Simulation summary

α-cristobalite SiO₂(101) slab bearing 4.9 single silanols (≡Si-OH) per square nanometer of surface, band of the O-H stretch of hydrogen-bonded OH bonded to Si (the higher in wavenumber of 2 such; one mode per cell) at the reacting site after the step O-H* + RuCpEt(CO)2 → O-Ru(C5H5)(CO)2* + C2H6, 1.6 nm² cell by DFT (PBEsol) (remark: such values missed their lab check in r2SCAN+rVV10; the product may have lower forms) → band position (harmonic approximation) 3391 cm⁻¹